- BaNbP2O8 [C2/m], +1.5% uniaxial strain along [100]: DFT-r2SCAN lattice constant a 8.544 Å, lattice constant b 5.300 Å, lattice constant c 7.848 Å, density 3.939 g/cm³, mean distance to the nearest neighbour 1.673 Å, shortest distance from P to its first shell of neighbours 1.509 Å
- ordered Ga0.6Al0.4Sb [C2, no. 5]: DFT-r2SCAN lattice constant a 13.76 Å, lattice constant b 6.152 Å, lattice constant c 9.726 Å, density 4.976 g/cm³, mean distance to the nearest neighbour 2.660 Å, β of the conventional cell 135.0 °
- Ga3AlN3Sb [Cm], +1.2% biaxial strain in the (001) plane: DFT-r2SCAN lattice constant a 7.148 Å, lattice constant b 7.072 Å, lattice constant c 5.818 Å, density 5.666 g/cm³, mean distance to the nearest neighbour 2.033 Å, shortest distance from Sb to its first shell of neighbours 2.464 Å
- ordered Al0.8Ga0.2N [Immm, no. 71]: DFT-r2SCAN lattice constant a 2.882 Å, lattice constant b 4.076 Å, lattice constant c 14.42 Å, density 4.856 g/cm³, mean distance to the nearest neighbour 2.021 Å, shortest distance from Ga to its first shell of neighbours 2.038 Å
- ZnAuGe [F-43m, no. 216]: DFT-r2SCAN lattice constant a 6.076 Å, density 9.917 g/cm³, mean distance to the nearest neighbour 2.631 Å
- MoYO3 [Pnma, no. 62], +1.2% [001] uniaxial strain: DFT-HSE06 (remark: not the ground state) lattice constant a 5.745 Å, lattice constant b 7.806 Å, lattice constant c 5.461 Å, density 6.316 g/cm³, mean distance to the nearest neighbour 2.131 Å, shortest distance from Y to its first shell of neighbours 2.231 Å
- Pb3SrS4 [R-3m, no. 166]: DFT-r2SCAN lattice constant a 4.241 Å, lattice constant c 41.57 Å, density 6.443 g/cm³, mean distance to the nearest neighbour 2.994 Å, shortest distance from S to its first shell of neighbours 2.992 Å, longest distance from S to its first shell of neighbours 3.015 Å
- HfLiSe2 [P-3m1, no. 164]: DFT-r2SCAN lattice constant a 3.716 Å, lattice constant c 6.627 Å, density 7.195 g/cm³, mean distance to the nearest neighbour 2.705 Å, mean distance from Hf to its 6 nearest neighbours 2.700 Å